Simulation summary

When W on Ti's site in tetragonal SrTiO3 (I4/mcm) (charge +1, spin 1/2, about C1 symmetry, nucleus: W with 6 O at 1.88 to 1.97 Å, part of the defect and with the most spin) is calculated with hybrid DFT (HSE06) (remark: transition-metal guests' couplings missed their lab check; much of the isotropic part may be the PAW potential's error; the PAW potential made test molecules' isotropic parts too large; some of the distortion may be the host's own; the orbital term is left out, and may be large; the isotropic part lacks core polarization; in a test radical the isotropic part was over 25% off the all-electron value), the ¹⁸³W Fermi contact coupling a$_{iso}$ is -109 MHz.
When Re on Si's site in beta-Si3N4 (P63/m) (charge +2, spin 1/2, about Cs symmetry, nucleus: Si with 4 N at 1.70 to 1.80 Å, 3.09 Å from the atom with the most spin, mean of 2 alike) is calculated with hybrid DFT (HSE06) (remark: the isotropic part lacks core polarization), the weakest principal silicon-29 hyperfine coupling is -22.1 MHz, the ²⁹Si principal hyperfine coupling constant (intermediate in magnitude) is -22.3 MHz and the ²⁹Si principal hyperfine coupling constant of largest magnitude is -27.8 MHz.
We ran RPBE on rescaled PBEsol geometries on adsorbed Br* on the (0001) facet of hexagonal ruthenium (#194) (unreconstructed, with the A step (close-packed, with a square microfacet), on the vicinal (01-19) surface with terraces 10.5 Å wide on average, between A and B steps in turn, one Br per 8.1 Å of step, with Br at the step, in an hcp hollow, bonded to 2 Ru of the step's edge and 1 Ru of the terrace) (remark: not checked against measurements) and found that its ΔE vs. lowest-energy terrace site is -0.09 eV.
We ran r²SCAN+rVV10 on the reaction Si-Si + H2S → Si-SH + H-Si of one molecule with one Si-Si bond in hydrogenated amorphous silicon carbide (SiC:H) with 42% H (modelled as Si40C44H60) (at one 2.31 Å bond picked as typical, with the attacked Si bonded to 1 H, 2 C and 1 Si, and the leaving Si to 2 C and 2 Si at angles of 103°, 113° and 114° to the bond, with the molecule beside it, before it reacts) (remark: the glass is a bond-switching model) and found that its Bader atomic charge Q of the attacked silicon centre is 2.00 e, its partial charge (Bader) on the leaving Si is 1.64 e, its Bader charge q of the S from the incoming molecule is 0.08 e and its Bader charge of the transferred hydrogen is -0.03 e.
We ran G0W0@ωB97X-D3(BJ)//ωB97X-D3(BJ) on gaseous SiH2Br (name: bromosilyl radical) (remark: not checked against measurements) and found that its electron binding energy of occupied level 7, numbered downward from the highest with degenerate levels taken together is 13.4 eV, its electron binding energy of occupied level 8, numbered downward from the highest with degenerate levels taken together is 13.7 eV, its electron binding energy of occupied level 9, numbered downward from the highest with degenerate levels taken together is 17.4 eV, its electron binding energy of occupied level 10, numbered downward from the highest with degenerate levels taken together is 18.1 eV and its electron binding energy of occupied level 11, numbered downward from the highest with degenerate levels taken together is 24.6 eV.
We ran LC-ωPBE-D3(BJ)/SMD//B3LYP-D4 on hydrolytic cleavage of the silicon–germanium bond of the SiGe model compound Si(GeH$_{3}$)(OH)$_{2}$-GeH$_{3}$ by H2O in an aqueous medium (4 further explicit waters, in pure water, associative path) (remark: this method missed its lab check; in ωB97M-V/SMD it lies below a neighboring minimum, so is no barrier from that side) and found that its Gibbs energy ΔG of transition state 3 (hydrogen transfer step) with respect to infinitely separated reactants at 25 °C is 60.2 kJ mol⁻¹.
When vanadium diffusing by the vacancy mechanism in tetragonal tungsten disilicide (#139) (on W's site, paired with a vacancy of W) is calculated with DFT (r2SCAN) (remark: not checked against measurements; may not be converged with the cell's size), the impurity–vacancy binding energy (positive if attractive) is -0.02 eV.
We ran harmonic transition-state theory on optB88-vdW//rev-vdW-DF2 on the reaction AlH2(CH2CHCH2)* → AlH(CH2CHCH2)* + H* on Al-terminated NiAl(100) (remark: the same calculation in rev-vdW-DF2 missed its lab check on barriers) and found that its log10 of the forward rate constant in s⁻¹ at 200 °C is 9.2, its log10 of the forward rate constant in s⁻¹ at 300 °C is 9.9, its log10 of the forward rate constant in s⁻¹ at 400 °C is 10.5, its log10 of the reverse reaction rate per site in s⁻¹ at unit coverages and 300 °C is 8.8 and its log10 of the reactive sticking coefficient at 300 °C is 0.0.
When the indium impurity atom on the (111) facet of cubic cobalt (#225) (unreconstructed, with the B step (close-packed, with a triangular microfacet), on the vicinal (332) surface with terraces 11.3 Å wide, one In per 7.3 Å of step, relative to In in place of a top-layer Co atom in the terrace's middle) is calculated with RPBE on rescaled PBEsol geometries (remark: not checked against measurements), the site energy E$_{site}$ of an impurity substituting for a host Co atom in the step-edge row is -0.33 eV, the site energy for substitution of a top-layer Co atom at the foot of the step is 1.35 eV, the energy of the adatom site at the step, with the extra Co atom at its bulk chemical potential is -0.16 eV and the site energy as a terrace adatom (extra Co atom referenced to the bulk) is 0.13 eV.
When strontium-doped HfO$_{2}$ in the polar Pca2_1 phase, Sr on 6.25% of cation sites with compensating V_O on 3.12% of O sites ((111) film at 0% biaxial strain, one quasi-random Hf30Sr2O62 cell, uniform polarization reversal through the tetragonal structure) is calculated with r²SCAN+rVV10 (remark: the tetragonal structure is distorted), the mean distance moved by the anions relative to the cations is 0.461 Å and the path-averaged effective charge of an anion is -1.95 e.
When V_O near the a-La$_{2}$O$_{3}$/a-HfO$_{2}$ interface (3.2 Å into the amorphous HfO2 from interface 2, at a site bonded to 3 Hf) is calculated with TASK (remark: one site in one model; a metastable level in HSE06; the same calculation in HSE06 missed its lab check), the defect level (+1/0) above E$_{V}$ of a-La$_{2}$O$_{3}$ is 3.26 eV.
We ran hybrid DFT (HSE06) on the Ge-Ga pair ($\mathrm{Ge_{Si}}$–$\mathrm{Ga_{Si}}$) in quartz (silica) (#154) (charge 0, spin 1/2, about C1 symmetry, nucleus: O with 1 Si at 1.62 Å and 1 Ge at 1.71 Å, 2.8 Å from the atom with the most spin) (remark: HSE06, which gave the structure, may spread the hole too far) and found that its ¹⁷O principal hyperfine coupling constant (smallest in magnitude) is 7.19 MHz, its principal component of A(¹⁷O) with the second-largest magnitude is 7.41 MHz, its ¹⁷O HFC principal value A$_{ii}$ (greatest in magnitude) is -12.3 MHz and its core spin-polarisation contribution to A$_{iso}$(¹⁷O) is 5.19 MHz.